DFT results

crystal & theory & result \\
\hline
Σ5(210) Cu GB with C_i at site 1 & r2SCAN (VASP, on a learned potential's structure, mesh ang: 32) & E$_{seg}$ per defect -0.808 eV; interfacial energy of the grain boundary 0.11 J/m^2 \\
a (31-40) grain boundary in Ru with O for its tight atom & r2SCAN meta-GGA & E$_{seg}$ per defect -1.37 eV; interfacial energy of the grain boundary 1.42 J/m^2; excess volume 0.481 Å; specific grain boundary resistance 0.9221 fΩ m² \\
Σ3(111) molybdenum grain boundary containing oxygen in interstice 2 and hydrogen in interstice 3 & PET-MAD (a learned potential) & E$_{seg}$ per defect -1.30 eV; interfacial energy of the grain boundary -0.615 J/m^2; excess volume 0.504 Å \\
a Σ27(115) grain boundary in Co with Si for its tight atom & r2SCAN meta-GGA & E$_{seg}$ per defect -0.273 eV; excess volume 0.736 Å \\
As for Si in plane 4 (site 1, with 4 Si as neighbours) at a contact of amorphous Ti0.50Si0.50 on Si, wide sample 5 & HSE06+SOC & segregation energy ΔE$_{seg}$ vs. bulk -0.607 eV; Φ$_{Bn}$ shift -0.505 eV \\
arsenic migration along the Si⁰–Si³⁺–O pathway in model A of the interface between (111) silicon and SiO$_2$ (entry 13, with Si–Si bond length 2.34 Å and Si–O–Si bond angle 133°) under an applied strain of -7.0% & PET-MAD (a learned potential) & form. energy w.r.t. the atom in c-Si 2.88 eV; reaction energy of the hop 2.56 eV \\
In-for-Si substitution at plane 3, site 4 (4-fold coordinated by Si) in a-Ti$_{0.50}$Si$_{0.50}$-on-Si contact sample 3 & PET-MAD (a learned potential, unrelaxed) & segregation energy ΔE$_{seg}$ vs. bulk -0.57 eV \\
Rh Σ27(115) GB with interstitial O at site 1 and Cl substituting for Rh at the expanded site & PET-MAD (a learned potential, grain ang: 18, relaxed ang: 12) & E$_{seg}$ per defect -1.77 eV; interfacial energy of the grain boundary -1.76 J/m^2; excess volume 1.53 Å \\
C hopping along Si¹⁺-O-Si⁴⁺ at a Si(110)/SiO2 interface, model A (across 8: Si-O-Si 135°) & PET-MAD (a learned potential) & form. energy w.r.t. the atom in c-Si 2.54 eV; reaction energy of the hop 2.02 eV \\
oxygen on Fe(110) & PET-MAD (a learned potential) & O adatom adsorption energy (1/4 ML) -4.84 eV; differential O chemisorption energy (1/4 → 1/2 ML) -3.32 eV; adsorption energy of oxygen on increasing the coverage from 1/2 to 1 ML -2.70 eV; O–surface stretching frequency at 1/4 ML 483 1/cm \\
elimination of COF$_2$ from (H$_3$C)$_3$Si-OCF$_3$ & OrbMol (a learned potential, on PBE0 structures) & activation energy barrier 1.518 eV; ΔE$_r$ 0.031 eV \\
wide sample 5 of the a-Ti$_{0.50}$(Si,Ge)0.50/Si$_{0.5}$Ge$_{0.5}$ contact stack with As in place of Si in the film (site 6, coordination shell of 5 Ti, 1 Ge and 1 Si) & PET-MAD (a learned potential, unrelaxed) & segregation energy ΔE$_{seg}$ vs. bulk -0.662 eV \\